DFT results

Task: estimate the r2SCAN result for Lu2GaSbO7 [Imma].
Answer: Sb quadrupolar coupling constant C_Q (absolute value) 186 MHz and maximum antimony nuclear quadrupole resonance (NQR) frequency 54.7 MHz

Task: estimate the r2SCAN result for Ni3Rh [C2/m, No. 12].
Answer: interband ε_2 at 3 eV 12 and interband ε_2 at 5 eV 4.7